First-principles data

formula & symmetry & system & theory & average outward movement of the atoms coordinating the defect site [Å] & maximum host-atom displacement Δr_max [Å] \\
\hline
ordered Si₀.₅Ge₀.₅ & R3m & point defect Vac_Ge[0] (next to 1 Ge and 3 Si), +2.4% biaxial strain in the (0001) plane (cubic {111}), 32-atom supercell & PBEsol & -0.144 & 0.231 \\
O3-NaTiO₂ & - & point defect Ti_Na[0], 28-atom supercell & PBE & -0.078 & 0.142 \\
Be1 Cd4 Te8 Zn3 & Pm & point defect Zn_Cd[0] (site 2 of 4), 32-atom supercell & LDA & -0.132 & 0.155 \\
ordered Sn₀.₅Si₀.₅O₂ & Cmmm & point defect Vac_Sn[0], 24-atom simulation cell, -1.5% equibiaxial strain parallel to (010), a {110} plane of the underlying tetragonal lattice & PBEsol & 0.010 & 0.220 \\